formula, space group, case, method, remark, result, observed
MnFeCo20Pt2, Amm2, -, SevenNet-0 (machine-learned potential), -, volume 11 Å³/atom, -
BeHgZnCdS4, Cm, -, HSE06, -, mean distance from the Be site to its 4 nearest neighbours 2.173 Å, -
Ti3Pt2NiSi3, P3m1, -1% uniaxial strain along [11-20], HSE06, -, calculated smallest direct gap 1.811 eV, -
BaYAgSe3, Cmcm, -, evGW0@r²SCAN, -, calculated smallest direct gap 2.689 eV, -
Ta3NbO6, P-1, -2.4% uniaxial strain along [100], r²SCAN, -, longest distance from Nb to its first shell of neighbours 2.321 Å; mean transverse strain 0.610 %, -
LiSmS2, R-3m, -, PBEsol+U, -, calculated band gap 0.0 eV, -
K2AgF3, P-3m1, -, PET-MAD-S 1.6+D3(BJ) (machine-learned potential), -, formation energy -2.4 eV/atom, -
CdHg4Te5, I-4, -, Stillinger-Weber (force field), -, volume 34 Å³/atom, -
Ag2CuSnS4, I-42m, -, LDA, doubtful: it includes the strain energy of another functional's geometry, formation energy -0.3 eV/atom, -
Au5Al, Pmmn, -, MACE-MPA-0 (machine-learned potential), -, bulk modulus 127 GPa, -
CsNa2As, Fm-3m, -, PBEsol+D3, without LO-TO splitting, highest zone-center phonon 159 cm-1, -
Y4Hf3Ti3O18, Cm, -, HSE06, -, calculated smallest direct gap 4.164 eV; hole mass (harmonic mean over directions) 1.341 m_e, -
LaLuAl2O6, P4/mmm, at 6 GPa, vdW-DF2, -, hole mass (harmonic mean over directions) 0.947 m_e, -
HfRh, Pmma, -, HSE06, -, formation energy -1.0 eV/atom, "HfRh (phase not stated): formation enthalpy -191.6 kJ/mol, or -0.9929 eV/atom (calorimeter at 1400 K, high-temperature mixing calorimetry)"
Pb2Sn2MgCdSe6, C2, -, r²SCAN0, -, calculated smallest direct gap 1.643 eV, -
Co5Pd, P4/mmm, -, SCAN, -, density of states within about 0.2 eV of the Fermi level 0.686 states/eV per atom; spin polarisation near the Fermi level -57.28 %; largest spin moment on one atom 1.960 μB, -
Zn4Hg3Se3Te4, R3m, +1% biaxial strain in the (0001) plane, SG4, -, "energy relative to the unstrained cell 1.272 meV/atom; mean in-plane stress, positive in tension 0.783 GPa", -
Ni2CuSn4, R-3m, -, PET-OMat-S (machine-learned potential), -, lowest optical phonon at the zone centre (negative if imaginary) 69.28 cm⁻¹, -
Mg3TeSe2, Immm, +1% biaxial strain in the (010) plane, r²SCAN, -, "hole mass (harmonic mean over directions) 0.517 m_e; energy relative to the unstrained cell 1.654 meV/atom; mean in-plane stress, positive in tension 1.177 GPa", -
BaRu2BiP, I4mm, -, HSE06, -, lowest optical phonon at the zone centre (negative if imaginary) 75.98 cm⁻¹, -
Mg5ZnSe5Te, P3, -, PET-OMat-S (machine-learned potential), -, lowest optical phonon at the zone centre (negative if imaginary) 51.45 cm⁻¹, -
BaPt3Cu2, P6/mmm, -1.2% uniaxial strain along [0001], LDA, -, volume 17 Å³/atom, -
PtAuSe2, P2/m, -, PBEsol, -, formation energy -0.1 eV/atom, -
BaFeRhO6, P312, -, r²SCAN-L, doubtful, magnetic moment 0.1 μB/atom, -